La3Al4Ge2 in C2/m by DFT (PBEsol) -> mean atomic volume 23.4 Å^3/atom